DFT results

r²SCAN+rVV10 predicts that Cu4Ga3AlTe8 in P-4 has a magnetization M of 0.0 μ_B/atom. r²SCAN+U predicts that Rh2CoO4 in Fd-3m has a magnetization M of 0.0 μ_B/atom. r²SCAN predicts that Cd2Hf2Sc5B12 in P-3m1 has a magnetization M of 0.0 μ_B/atom. r²SCAN gives Ni3InSnS2 in P2/m a magnetization M of 0.0 μ_B/atom. r²SCAN gives ordered In0.5Ga0.5N in I-42d a magnetization M of 0.0 μ_B/atom. r²SCAN predicts that BiSr2 in I4/mmm has a magnetization M of 0.0 μ_B/atom. r²SCAN predicts that L12 AgCu3 in Pm-3m has a magnetization M of 0.0 μ_B/atom. r²SCAN+U predicts that schafarzikite-type NiSb2O4 has a magnetization M of 0.0 μ_B/atom. r²SCAN gives WP2O7 in I-42d a magnetization M of 0.0 μ_B/atom. r²SCAN+rVV10 predicts that AgAu2NbTe4 in P-42m has a magnetization M of 0.0 μ_B/atom. r²SCAN+rVV10 gives ordered Mg0.25Hg0.75S in P-43m a magnetization M of 0.0 μ_B/atom. r²SCANh gives Al7Zn7CuGeP8S8 in Cm a magnetization M of 0.0 μ_B/atom.